Compound, Space group, Method, Remark, Result
NbSnTi2, Fm-3m, DFT (PBEsol), -, "elastic stiffness constant C44 53.68 GPa; Drude ħω_p (rms average over x, y and z) 3.789 eV; ρ0λ averaged over transport directions 11.88 10⁻¹⁶ Ω m²; ν_VRH 0.366; polycrystalline longitudinal sound velocity 5.238 km s⁻¹; aggregate shear-wave velocity VS 2.408 km s⁻¹"
HfNScSn, P6_3mc, MACE-MPA-0 (machine-learned potential), -, elastic stiffness constant C44 81.78 GPa; ν_VRH 0.267; polycrystalline longitudinal sound velocity 5.105 km s⁻¹; aggregate shear-wave velocity VS 2.880 km s⁻¹; elastic Debye temperature θD 371.4 K
FeInLa2O6, R-3, SevenNet-l3i5 (machine-learned potential), not the ground state, elastic stiffness constant C44 31.16 GPa; ν_VRH 0.361; polycrystalline longitudinal sound velocity 4.872 km s⁻¹; aggregate shear-wave velocity VS 2.275 km s⁻¹; elastic Debye temperature θD 320.5 K
AlPd3, P6_3/mmc, EAM (force field), -, elastic stiffness constant C44 27.52 GPa; ν_VRH 0.375; polycrystalline longitudinal sound velocity 4.604 km s⁻¹; aggregate shear-wave velocity VS 2.058 km s⁻¹; elastic Debye temperature θD 278.5 K
AgCa2Y, P4mm, PET-OMAD-S (machine-learned potential), -, elastic stiffness constant C44 19.30 GPa; ν_VRH 0.265; polycrystalline longitudinal sound velocity 3.750 km s⁻¹; aggregate shear-wave velocity VS 2.121 km s⁻¹; elastic Debye temperature θD 224.3 K
Ca2TeF2, I4/mmm, PET-MAD-S 1.6 (machine-learned potential), -, elastic stiffness constant C44 24.04 GPa; ν_VRH 0.249; polycrystalline longitudinal sound velocity 4.978 km s⁻¹; aggregate shear-wave velocity VS 2.878 km s⁻¹; elastic Debye temperature θD 352.6 K
PRuTa, F-43m, DFT (PBEsol), -, elastic stiffness constant C44 90.47 GPa; ν_VRH 0.357; polycrystalline longitudinal sound velocity 5.471 km s⁻¹; aggregate shear-wave velocity VS 2.583 km s⁻¹; elastic Debye temperature θD 342.0 K
Ag2Ti, P6/mmm, EAM (force field), -, elastic stiffness constant C44 16.19 GPa; ν_VRH 0.376; polycrystalline longitudinal sound velocity 4.388 km s⁻¹; aggregate shear-wave velocity VS 1.957 km s⁻¹; elastic Debye temperature θD 251.9 K
Ti2TaAlC2, P3m1, MACE-MPA-0 (machine-learned potential), -, elastic stiffness constant C44 111.9 GPa; ν_VRH 0.220; polycrystalline longitudinal sound velocity 6.840 km s⁻¹; aggregate shear-wave velocity VS 4.098 km s⁻¹; elastic Debye temperature θD 576.1 K
HgMgS2, R-3m, PBEsol+D3(BJ), -, elastic stiffness constant C44 -4.10 GPa
BiCdInTe, R3m, PET-OMat-S (machine-learned potential), -, elastic stiffness constant C44 12.03 GPa; ν_VRH 0.305; polycrystalline longitudinal sound velocity 2.839 km s⁻¹; aggregate shear-wave velocity VS 1.504 km s⁻¹; elastic Debye temperature θD 148.1 K
Zn2SnSiP4, I-4, MACE-MPA-0 (machine-learned potential), -, elastic stiffness constant C44 45.90 GPa; highest zone-center phonon frequency of the computed cell 413.9 cm-1; ν_VRH 0.292; polycrystalline longitudinal sound velocity 5.646 km s⁻¹; aggregate shear-wave velocity VS 3.059 km s⁻¹; elastic Debye temperature θD 365.5 K